First-principles data

Within r2SCAN+rVV10 shifted to the HSE06 gap, Tl2TaBr2Cl4 (#12) is found to have a computed onset–gap separation (E_onset − E_gap) of 0.28 eV, a direct absorption edge (α = 10 μm⁻¹) of 2.63 eV, a direct absorption coefficient at 589 nm of 0.25 per μm and a photovoltaic efficiency limit of a 0.5 μm film from direct optical transitions of 12.3 %.
Sc3CSe (#11) was studied in r²SCAN, where its volume per atom equals 18.3 Å^3/atom.
Within HSE06, YNi2PaO6 (#14) is found to have a maximum absolute site-projected moment within Ni spheres of 1.66 Bohr magnetons.
Zr2ON2 (C2) was studied in HSE06, where its computed direct band gap equals 3.13 eV and its computed E_g (with SOC) equals 3.13 eV.
Sc2Mg2Pd3 (#166) was studied in r²SCAN, where its ε′(633 nm) equals -8.5 and its optical dielectric constant (imaginary part, 633 nm) equals 12.
Gd5As2O10Cl (C2/m) was studied in HSE06, where its computed band gap equals 4.48 eV.
Within r²SCAN, MnNiSi2 (#4) is found to have an avg. Bader vol. (Mn) of 10.5 Å3, an avg. Bader vol. (Ni) of 11.2 Å3 and an avg. Bader vol. (Si) of 11.7 Å3.
Mg5Cu2Ga5 (#12) was studied in r²SCAN, where its mean Bader effective charge Q_B of Mg equals 1.55 e, its mean Bader effective charge Q_B of Cu equals -0.97 e and its mean Bader effective charge Q_B of Ga equals -1.16 e.
Within r2SCAN with spin–orbit coupling, Li2HfZrPt2Ga2 (#115) is found to have a spin-orbit-induced spin splitting in the valence band of 90 meV, a spin-orbit-induced spin splitting in the conduction band of 10 meV and a conduction-band spin-splitting coefficient α of 0.12 eV Å.
Within r²SCAN, CaB12H12 (#15) is found to have a ΔE(VB1–VB2) of 0.00 eV.
Within r2SCAN+rVV10, LiBiNpS4 (#74) is found to have a heat of formation of -1.27 eV atom⁻¹.
W2MoTe6 (#187) was studied in r2SCAN+rVV10, where its ΔE(VB1–VB2) equals 0.00 eV.